Computed values

formula, symmetry, system, functional, vacancy-induced change in total magnetic moment [Bohr magnetons]
orthorhombic Cu₃TaTe₂Se₂, Cmm2, neutral copper monovacancy, r2SCAN+rVV10, 0.00
orthorhombic Ta₂NbC₃, Immm, neutral carbon monovacancy, r²SCAN, 0.00
sphalerite-type cadmium telluride, -, neutral tellurium monovacancy, r2SCAN+rVV10, 0.00
monoclinic ScHf₅N₃, C2/m, neutral nitrogen monovacancy, r²SCAN, 0.00